DFT results

Crystal; Space group; Theory; Volume [Å³/atom]
Ni5 Th3; P-62m, No. 189; r2SCAN meta-GGA; 18.3
Co3 Mg2 P1; R-3m, No. 166; r2SCAN meta-GGA; 12.6
CdHf(BO3)2; R-3; r2SCAN meta-GGA; 10.9
F2 H1 P1; P212121, No. 19; r²SCAN+rVV10; 12.3